{"formula": "GaAs", "sg": "F-43m", "case": "ordered alloy with Al substituting for 1 of 4 Ga atoms, Ga3AlAs4 (P-43m), uncharged cell, pure shear stress on (111) along [11-2], other stresses zero", "xc": "DFT (r2SCAN)", "length of the most stretched Ga–As bond at 17.5% shear strain [Å]": 2.486, "length of the most stretched Ga–As bond at 21% shear strain [Å]": 2.497, "length of the most stretched Ga–As bond at 24.5% shear strain [Å]": 2.508, "length of the most stretched Ga–As bond at 28% shear strain [Å]": 2.519, "length of the most stretched Ga–As bond at 31.5% shear strain [Å]": 2.531, "length of the most stretched Ga–As bond at 35% shear strain [Å]": 2.541}